* Sr4O3F2 (C2/m): DFT-PBEsol volume 19 Å³ per atom
* Au1 Cu1 Si2 Y2 (P-6m2), (11-20)-oriented surface, 4.2 Å film: DFT-r2SCAN ionization potential 4.1 eV
* Al3 As1 Bi1 Ga1 P2 (Cm): vdW-DF2 elastic Debye temperature 330.6 K
* Ba1 Ga4 O7 (Pmn21), Pb atom occupying a Ga lattice site (PbGa) (site 2 of 2), 1 in 16: GW (G0W0 from r2SCAN) computed gap between filled and empty levels 2.205 eV
* Ir1 Pd1 Si2 (P21/m), (010)-oriented surface, 5.3 Å film: DFT-PBEsol density of states within about 0.2 eV of the Fermi level 0.373 states/eV per atom
* N1 O1 Ti6 (P-31c), (10-10)-oriented surface, 8.9 Å film: DFT-HSE06 (remark: doubtful: it includes the strain energy of another functional's geometry) surface energy 2.2 J/m²
* Ag1 Cr2 H4 O10 Sc1 (P-1), neutral O monovacancy (VO) (site 3 of 5), 36-atom cell: DFT-r2SCAN (remark: doubtful: differences from other cells or methods may come from unequal k-meshes, smearings or other settings) largest spin moment on one atom 0.934 μB
* Ge1 La2 Ni4 P3 (P4mm): PBEsol+DMFT largest lasting moment of a d shell in the paramagnet 0.040 μB, largest instantaneous moment of a d shell 0.990 μB
* Nb14 Sn1 V1 (P4/mmm), Mo atom occupying a Nb lattice site (Mo(Nb)) (site 3 of 5), 1 in 28: DFT-r2SCAN lattice constant a 6.602 Å, lattice constant c 6.569 Å, mean distance from the doped site to its 8 nearest neighbours 2.803 Å, change in volume per atom -0.479 %
* V4CoRu3 (Im-3m): DFT-PBEsol density of states within about 0.4 eV of the Fermi level 1.331 states/eV per atom, spin polarisation near the Fermi level 17.84 %, shear modulus (Hill average) 85.82 GPa, Young's modulus (Hill average) 231.8 GPa, highest zone-centre vibration of the computed cell 287.6 cm⁻¹, largest spin moment on one atom 1.385 μB
* Co3 Ge1 Si2 (P-3m1): WC net magnetic moment 0.3 μB per atom
* Al1 In4 N3 P2 (R3m), (11-20)-oriented surface, 3.7 Å film: DFT-HSE06 (remark: doubtful: it includes the strain energy of another functional's geometry) surface energy 0.3 J/m²
* Pb1 S2 Sn1 (R-3m), In atom occupying a Sn lattice site (InSn), 1 in 7: MS-PBEl (remark: doubtful: it includes the strain energy of another functional's geometry) substitution energy 0.3 eV
* C2 Hf1 Sc3 Sn2 (P3m1), neutral Sc monovacancy (VSc) (site 3 of 3), 32-atom cell, from the pure elements: optB88-vdW (remark: doubtful: it includes the strain energy of another functional's geometry) formation energy 4.7 eV
* SrMg2In9 (P4/mmm), neutral In vacancy (site 1 of 4), 24-atom cell: vdW-DF3-opt1 density of states within about 0.4 eV of the Fermi level 0.461 states/eV per atom
* cadmium metastannate (R-3c): MACE-MPA-0 (machine-learned potential) formation energy -1.5 eV per atom
* In1 Pd2 (Pnma), Pt atom occupying a Pd lattice site (PtPd) (site 1 of 2), 1 in 16: r2SCAN+rVV10 substitution energy 0.1 eV
* Al1 K1 S1 Te1 (I212121): DFT-HSE06 computed band gap 3.8 eV
* Mg2 Pd3 Zn4 (C2/m): DFT-r2SCAN shortest distance between two atoms 2.591 Å
* L12 Pt3Sn, Mo atom occupying a Sn lattice site (MoSn), 1 in 8: DFT (LDA) (remark: doubtful: it includes the strain energy of another functional's geometry) substitution energy 1.4 eV
* Al1 Cu2 Ni1 (R3m): DFT-r2SCAN density of states within about 0.2 eV of the Fermi level 0.421 states/eV per atom, mean Fermi velocity 5.608 10⁵ m/s
* Co1 Ni1 Si2 (P21), (001)-oriented surface, 8.8 Å film: DFT-PBEsol density of states within about 0.2 eV of the Fermi level 0.496 states/eV per atom
* Ti10Mn8FeRu (I4/mmm): DFT-PBEsol formation energy -0.3 eV per atom
* C1 Ge8 Sn5 (Cm), neutral Ge on the Sn site (GeSn) (site 1 of 5), 42-atom cell, from the pure elements: N12 (remark: doubtful: it includes the strain energy of another functional's geometry) formation energy 0.8 eV